We ran HSE06 on a Tc-on-In substitution in bixbyite In₂O₃ [No. 206] (charge +2, spin 1, on the In site with 6 O at a mean 2.19 Å, about C2 symmetry, nucleus: In with 6 O at 2.10 to 2.37 Å, 3.41 Å from the atom with the most spin, mean of 2 alike) and found that its quadrupolar coupling constant CQ of ¹¹⁵In is -82.2 MHz, its electric field gradient asymmetry parameter is 0.64, its N↑ − N↓ in the atom's Voronoi cell is 0.005 electrons, its Ns↑ − Ns↓ in the atom's PAW sphere is 0.003 electrons and its p-orbital spin population in the atom's PAW sphere is 0.002 electrons.